| crystal | symmetry | functional | result |
|---|---|---|---|
| Mg3PdIn3 | P63/mmc | DFT-r2SCAN | Mg-site V_zz 1.61 ×10²¹ V/m²; EFG asymmetry (Mg) 0.12; size of the Mg NMR quadrupolar coupling C_Q 7.73 MHz; Mg NQR frequency ν_NQR (highest line) 2.31 MHz; In-site V_zz 2.47 ×10²¹ V/m²; EFG asymmetry (In) 0.59 |
| TiFe4Ga | F-43m | DFT-r2SCAN | C_abs/V of a small sphere in water (400–700 nm) 13 μm²/μm³; C_abs/V of a small sphere in water (700–1350 nm) 4.2 μm²/μm³ |
| TlBiCoCl6 | P312 | r²SCAN+U+rVV10 shifted to the HSE06 gap | static refractive index n(0) 1.94; high-frequency dielectric constant ε_∞ 3.75; real refractive index (589 nm) 1.99; birefringence Δn at long wavelengths 0.035; birefringence at a wavelength of 589 nm 0.039; V_d 22 |
| Sc6SiBi2 | P-62m | DFT-r2SCAN | n(Sc 3d) per atom summed over filled states 1.9; E_F-referenced center of mass of the occupied Sc 3d partial DOS -1.46 eV; n(Si 3p) per atom summed over filled states 3.4; E_F-referenced center of mass of the occupied Si 3p partial DOS -2.61 eV; n(Bi 6s) per atom summed over filled states 1.6; E_F-referenced center of mass of the occupied Bi 6s partial DOS -11.58 eV |